First-principles data

Crystal; Space group; System; Theory; Volume per atom [Å3/atom]
Cr4Cu2CN; Pmm2; -0.75% uniaxial strain along [001]; PET-OMat-S (machine-learned potential); 10.7